gaseous BHEt, name: ethylhydridoboron / CCSD(T)//ωB97X-D3(BJ) (remark: not checked against measurements) / vertical ionization potential 7.86 eV
gaseous Li(dmae), name: (2-dimethylaminoethoxo)lithium / CCSD(T)//ωB97X-D3(BJ) (remark: not checked against measurements) / vertical ionization potential 7.77 eV / IP_ad 7.40 eV
gaseous B2(OH)4, name: tetrahydroxydiboron / ωB97M-V//ωB97X-D3(BJ) / vertical ionization potential 10.91 eV
gaseous IrHCl2, name: dichlorohydridoiridium / CCSD(T)//ωB97X-D3(BJ) (remark: not checked against measurements) / vertical ionization potential 9.77 eV / IP_ad 9.73 eV / electron affinity (vertical) 2.81 eV / adiabatic electron affinity EA_ad 2.97 eV / first VDE of the corresponding monoanion 3.16 eV
gaseous Re(O)Me, name: methyloxorhenium / B2GP-PLYP-D3(BJ)//ωB97X-D3(BJ) / vertical ionization potential 8.55 eV
gaseous SiF2(OtBu), name: (tert-butoxo)difluorosilicon / r2SCAN-D4//ωB97X-D3(BJ) (remark: not checked against measurements) / vertical ionization potential 8.90 eV / IP_ad 7.53 eV / electron affinity (vertical) 0.84 eV / adiabatic electron affinity EA_ad 1.73 eV / first VDE of the corresponding monoanion 2.63 eV
gaseous SbO(OH)2, name: dihydroxooxoantimony / ωB97M-V//ωB97X-D3(BJ) (remark: not checked against measurements) / vertical ionization potential 10.55 eV / IP_ad (cation rearranges during geometry optimization) 9.19 eV / electron affinity (vertical) 2.89 eV / adiabatic electron affinity EA_ad 3.33 eV / first VDE of the corresponding monoanion 3.66 eV
gaseous PFCl2, name: dichlorofluorophosphine / PBE0-D3(BJ)//ωB97X-D3(BJ) / vertical ionization potential 10.68 eV
gaseous c-C3H6, name: cyclopropane / ωB97M-V//ωB97X-D3(BJ) / vertical ionization potential 10.86 eV / IP_ad 9.70 eV
gaseous HfCl3(dmp), name: trichloro(3-dimethylaminopropyl)hafnium / r2SCAN-D4//ωB97X-D3(BJ) (remark: not checked against measurements) / vertical ionization potential 8.89 eV / IP_ad 7.72 eV / adiabatic electron affinity EA_ad 0.33 eV / first VDE of the corresponding monoanion 1.03 eV
gaseous CaMe2, name: dimethylcalcium / CCSD(T)//ωB97X-D3(BJ) (remark: not checked against measurements) / vertical ionization potential 7.53 eV / IP_ad 7.11 eV / electron affinity (vertical) 0.53 eV / adiabatic electron affinity EA_ad 0.67 eV / first VDE of the corresponding monoanion 0.75 eV
gaseous Rh(C2H4), name: (ethylene)rhodium / B2GP-PLYP-D3(BJ)//ωB97X-D3(BJ) (remark: not checked against measurements) / vertical ionization potential 7.32 eV / IP_ad 7.20 eV / electron affinity (vertical) 0.26 eV / adiabatic electron affinity EA_ad 0.29 eV / first VDE of the corresponding monoanion 0.28 eV